Simulation summary

Calculations on orthorhombic CsCu2Cl3 (#63) with r2SCAN yield a d_max from Cs to its first coordination shell of 3.629 Å.

With PBEsol, we obtain for orthorhombic caesium peroxide (#71) a d_max from Cs to its first coordination shell of 3.083 Å.